First-principles data

Task: estimate the hybrid DFT (HSE06) result for PtTa [P4/nmm, tetragonal] ((100) in-plane biaxial strain of +1.5%).
Answer: atomic volume 17 A^3/atom

Q: What does hybrid DFT (HSE06) give for Al2PtRh [Cmmm, orthorhombic]?
A: The atomic volume is 14 A^3/atom.

Q: What does DFT-PBEsol give for Hf2GeN [P6_3/mmc, hexagonal]?
A: The atomic volume is 15 A^3/atom.

Q: What does EAM (force field) give for MoW2 [Cmcm, orthorhombic]?
A: The atomic volume is 16 A^3/atom.